Simulation summary

r2SCAN gives Al diffusion along the coincidence interface of Cu(111) with bcc Ta(110) (matched at 14:10 surface cells, rotated by 10.2°, Ta strained by 3.1% and -2.7%) (remark: this method missed its lab check; an idealized interface; may depend on the cell's width) an Al–V pair migration energy along [$\bar{1}$01] (Cu sites) of 1.19 eV and an Al–V pair migration energy along [1$\bar{2}$1] (Cu sites) of 1.19 eV.

RPBE gives Al diffusion along the Σ13 (431)[-111] symmetric tilt grain boundary in fcc Cu (remark: the same calculation in r2SCAN missed its lab check) an Al–V pair migration energy along [$\bar{1}$11] (Cu sites) of 1.06 eV and an Al–V pair migration energy along [2$\bar{5}$7] (Cu sites) of 1.14 eV.